Compound & Space group & Case & Functional & Result \\
\hline
TaNbCo & Fmmm & zinc substituting for cobalt (ZnCo), sublattice concentration 1/12 & BEEF-vdW & average DOS within approximately ±0.4 eV of the Fermi level 1.025 states/eV per atom \\
Cu$_{14}$InGa & P4/mmm & neutral antisite gallium on the copper sublattice (GaCu) (site 2 of 5), 32-atom supercell, referenced to the pure elements & r2SCAN & formation enthalpy -0.36 eV \\